Calculated properties

- aqueous cleavage of the Si-N bond of Si(NHSiH3)(NH2)2-NHSiH3 (a cluster model of silicon nitride) by the HO2⁻ anion with its O-O bond intact, 3 added explicit waters, c(etchant) = 1 mol/L, along the associative path: ωB97M-V/C-PCM//B3LYP-D4 (remark: this method missed its lab check) ΔG of the reactant complex vs. separated reactants (25 °C) 29.1 kJ/mol, relative Gibbs energy of the intermediate adduct (25 °C, separated reactants taken as zero) 37.5 kJ/mol, Gibbs free energy ΔG at 25 °C of the second transition state, in which the Si–N bond breaks and H is transferred, referenced to infinitely separated reactants 56.2 kJ/mol, ΔG of the product complex vs. separated reactants (25 °C) -15.8 kJ/mol
- HF-mediated Si–N bond cleavage in the Si(OH)3-NH2 cluster model of SiN_x in water, 4 added explicit waters, c(etchant) = 1 mol/L, along the associative path: r²SCAN-D4/SMD//B3LYP-D4 (remark: this method missed its lab check) ΔG of the reactant complex vs. separated reactants (25 °C) -11.3 kJ/mol, ΔG_TS1 relative to the sum of the isolated reactants (Si–F bond making, T = 25 °C) 0.4 kJ/mol, relative Gibbs energy of the intermediate adduct (25 °C, separated reactants taken as zero) -45.5 kJ/mol, Gibbs free energy of TS2 (Si–N bond cleavage) relative to the separated reactants at 25 °C -29.7 kJ/mol, ΔG of the product complex vs. separated reactants (25 °C) -55.0 kJ/mol
- aqueous-phase hydrolysis of the Ge-O linkage by H3O⁺ in the Ge(OH)-OGeOH cluster representing GeO, 3 added explicit waters, c(etchant) = 1 mol/L, along the associative path: ωB97M-V/C-PCM//B3LYP-D4 (remark: this method missed its lab check) ΔG of the reactant complex vs. separated reactants (25 °C) 28.8 kJ/mol, ΔG_TS1 relative to the sum of the isolated reactants (Ge–O bond making, T = 25 °C) 33.5 kJ/mol, free energy of intermediate 1 (adduct) at 25 °C with respect to the separated reactants -2.3 kJ/mol, ΔG of TS2 vs. separated reactants (H transfer, 25 °C) 7.3 kJ/mol, relative Gibbs energy of the adduct INT2 (25 °C, separated reactants as zero) -5.8 kJ/mol, G(INT3, adduct) − G(separated reactants) at 25 °C 12.2 kJ/mol
- breaking of the Hf-O bond in a cluster model of HfO2, Hf(OH)3-OHf(OH)3, on reaction with HF2⁻ in the aqueous phase, with 3 extra explicit water molecules and 1 M etchant, route where the new group first attaches to the metal: PBE0-D3(BJ)/SMD//B3LYP-D4 (remark: this method missed its lab check; includes the metal's uptake of water; the metal may hold too few waters; forms with a further bridge, which can be much lower, were left out) ΔG of the reactant complex vs. separated reactants (25 °C) -65.6 kJ/mol, G_rel of the Hf–F bond-forming, H-transfer transition state TS1 (25 °C, zero at separated reactants) -51.1 kJ/mol, free energy of intermediate 1 (bond not yet cleaved, new ligand other than water bound to the metal) at 25 °C with respect to the separated reactants -112.7 kJ/mol, Gibbs free energy of TS2 (Hf–F bond formation) relative to the separated reactants at 25 °C -75.8 kJ/mol, ΔG(IM2) relative to isolated reactants (bond unbroken, new metal-bound group other than H₂O, T = 25 °C) -149.3 kJ/mol, Gibbs free energy change from the isolated reactants to transition state 3 (hafnium–oxygen bond scission) at 25 °C -93.9 kJ/mol